Simulation summary

TiPtS3Se [P3m1], +0.8% (0001) biaxial strain | HSE06+D3(BJ) | calculated smallest direct gap 0.662 eV
KCuS [Pnma] | B3PW91 | calculated smallest direct gap 3.442 eV